First-principles data

According to r2SCAN, an O atom (bonded to 2 In and 2 Zn at 1.90 to 2.21 Å) in amorphous InGaZnO_x (In/Ga/Zn molar ratio 2/1/1) (non-defective cell, melt-quench realization 5) (remark: such values missed their lab check; a learned potential made the glass) has a C_Q(¹⁷O) of -1.02 MHz and an electric-field-gradient (EFG) asymmetry η of 0.88.

According to r2SCAN, an O atom (bonded to 3 In and 1 Zn; 2.73 Å from the defect) at interstitial H (charge -1; as H on metal; nearest metals Zn at 1.7 Å, In at 1.9 Å, Zn at 2.7 Å, Ga at 2.9 Å and Zn at 3.4 Å) in amorphous InGaZnO_x (In/Ga/Zn molar ratio 1/1/2) (remark: such values missed their lab check; a learned potential made the glass; usually not the lowest form at this charge; includes a lasting rearrangement of the glass) has a C_Q(¹⁷O) of -1.36 MHz and an electric-field-gradient (EFG) asymmetry η of 0.75.

At the LAK on r2SCAN geometries level, an O atom (neighbours Ga at 1.87 Å (which has 4 O), Zn at 1.89 Å (4 O), Zn at 1.96 Å (4 O); 2.54 Å from the defect) at an O vacancy (charge 0; the missing O was bonded to 1 In and 3 Zn; nearest metals In at 1.6 Å, Zn at 1.8 Å, Zn at 2.2 Å, Zn at 2.6 Å and In at 3.2 Å) in InGaZnO4 with an amorphous structure (remark: such values missed their lab check; a learned potential made the glass) shows a C_Q(¹⁷O) of -4.10 MHz and an electric-field-gradient (EFG) asymmetry η of 0.69.

According to LAK on r2SCAN geometries, an O atom (bonded to 2 Ga and 2 Zn; 3.30 Å from the defect) at interstitial H (charge +1; as a hydroxyl; nearest metals Zn at 2.4 Å, Ga at 2.5 Å, Zn at 2.6 Å, Zn at 2.8 Å and Zn at 2.9 Å) in amorphous InGaZnO_x (In/Ga/Zn molar ratio 1/3/6) (remark: such values missed their lab check; a learned potential made the glass) has a C_Q(¹⁷O) of 3.31 MHz.

According to LAK on r2SCAN geometries, an O atom (bonded to 1 In and 2 Ga at 1.84 to 2.14 Å) in amorphous In-Ga-Zn oxide (In:Ga:Zn = 2:3:1) (defect-free, quenched sample 1) (remark: such values missed their lab check; a learned potential made the glass) has a C_Q(¹⁷O) of 5.49 MHz.

According to HSE06 on r2SCAN geometries, an O atom (bonded to 1 In, 1 Ga and 2 Zn; 2.92 Å from the defect) at an O vacancy holding one H (charge +1; as H on metal; the missing O was bonded to 2 In and 1 Zn; nearest metals In at 1.8 Å, Zn at 1.9 Å, In at 2.1 Å, In at 3.3 Å and Zn at 3.4 Å) in amorphous InGaZnO_x (In/Ga/Zn molar ratio 3/1/1) (remark: such values missed their lab check; a learned potential made the glass; includes a lasting rearrangement of the glass) has a C_Q(¹⁷O) of -3.57 MHz.

According to r2SCAN, an O atom (bonded to 4 Zn; 3.76 Å from the defect) at interstitial H (charge -1; as a hydroxyl; nearest metals Zn at 2.4 Å, Zn at 2.4 Å, Zn at 2.6 Å, Zn at 2.6 Å and Zn at 3.3 Å) in non-crystalline Ga-Zn oxide of metal composition Ga:Zn = 1:5 (remark: such values missed their lab check; a learned potential made the glass; it may ionize in a larger cell; metals trap two of the electrons, and in HSE06 such forms are almost never as stable as charge +1; includes a lasting rearrangement of the glass) has a C_Q(¹⁷O) of -0.55 MHz and an electric-field-gradient (EFG) asymmetry η of 0.84.

According to r2SCAN, an O atom (bonded to 4 In; to 3 In without the defect; 2.72 Å from the defect) at interstitial H (charge -1; as H on metal; nearest metals In at 1.9 Å, In at 1.9 Å, In at 2.5 Å, In at 2.8 Å and Zn at 3.3 Å) in amorphous InGaZnO_x (In/Ga/Zn molar ratio 5/1/3) (remark: such values missed their lab check; a learned potential made the glass; usually not the lowest form at this charge) has a C_Q(¹⁷O) of 3.63 MHz and an electric-field-gradient (EFG) asymmetry η of 0.72.